Simulation summary

compound, symmetry, case, lab value, theory, remark, result
Rb2PdPtO4, Amm2, -, -, PBEsol, -, volume 21.4 Å³/atom
BeCu2F4, #121, -, -, SCAN, -, calculated smallest valence-to-conduction band gap at the same k-point 0.490 eV
MgPb3Se2Te2, #160, -, -, r2SCAN+rVV10, doubtful: it includes the strain energy of another functional's geometry, E_form -0.72 eV per atom
uranium dibismuthide, #62, -, UBi2 (P4/nmm): formation enthalpy -102.5 kJ/mol (298 K), PBEsol, -, E_form 0.13 eV per atom
BiFeO4, #109, -, -, SCAN+rVV10, "doubtful: a missing or small moment may come from starting with too little spin, or none", density of electronic states g(E) within roughly 0.4 eV on either side of the Fermi level 0.140 states/eV per atom; spin polarization ratio near the Fermi energy -21.40 %; maximum local spin moment 2.972 μ_B
CoIr2Ni13, #123, -, -, r2SCAN, -, E_form 0.11 eV per atom
AsEu4La4Sb3, #38, -, -, MACE-MPA-0 (machine-learned potential), -, volume 32.5 Å³/atom
Ba2GeO6Sn, #123, -, -, LDA, -, volume 12.9 Å³/atom
ScGa3N2As2, Cm, at 3 GPa, -, HSE06, -, calculated smallest valence-to-conduction band gap at the same k-point 0.700 eV
B2Mn2Sn, #65, -, -, PET-OMat-S (machine-learned potential), -, lowest zone-center optical phonon frequency (negative if imaginary) 48.55 cm-1
ZnS, P3m1, "+2% biaxial strain in the (10-10) plane, other dimensions held", "unstrained ZnS (sphalerite, F-43m): band gap 3.6 eV", GW (G₀W₀@r2SCAN), -, calculated smallest valence-to-conduction band gap at the same k-point 3.352 eV
Sb2Sc, #129, -, -, HSE06, -, E_form -0.59 eV per atom